First-principles data

α-PbO, neutral lithium interstitial defect, Pb-rich case, periodic cell with 32 atoms by rev-vdW-DF2 (remark: doubtful) → ΔE_f 0.21 eV
CsO (Immm, orthorhombic), (010) surface, 6.4 Å thick film by r2SCAN → ionization energy 2.37 eV
ZrHfO4 (I41/a, tetragonal), (110) surface, 5.4 Å thick film by PET-MAD-S 1.6 (machine-learned potential) → E_surf 1.92 J m-2
TlRbO (P4/nmm, tetragonal), chlorine substitutional on oxygen, 1-in-8 replacement by rSCAN (remark: doubtful: the moment doesn't fit the electron count, so bands are partly filled on this k-mesh) → net spin magnetic moment per cell 0.527 Bohr magnetons, maximum site-projected spin moment 0.036 Bohr magnetons